First-principles data

* trigonal MgCoF6 (P-31c, No. 163): r2SCAN+U magnetic moment 0.0 μB per atom
* triclinic La2CuMnO6 (P-1, No. 2): r2SCAN+rVV10 largest atom-resolved magnetic moment 2.56 μ_B, net magnetization 0.00 T, magnetic energy difference ΔE = E_other − E_FM (lowest-energy other order) -7 meV per magnetic atom
* tetragonal TiTaNb (P4/nmm, No. 129): r²SCAN calculated energy gap 0.0 eV
* FrTlI2Br2 (C2/c): r2SCAN+rVV10 cell volume per atom 46 Å³ per atom
* hexagonal Ba2SrCl6 (P-6, No. 174): DD-r2SCANH with spin-orbit coupling bandgap difference (lowest direct − fundamental, DD-r2SCANH) 0.00 eV
* cubic LuAg2In (Fm-3m, No. 225): r²SCAN shear modulus G 26 GPa, Young's modulus E 72 GPa
* rhombohedral Rb3W2Cl9 (R3m, No. 160): GGA-PBE magnetic moment 0.0 μB per atom
* cubic MgZrCu2 (Fm-3m, No. 225): r²SCAN shear modulus G 52.6 GPa, Young's modulus E 136 GPa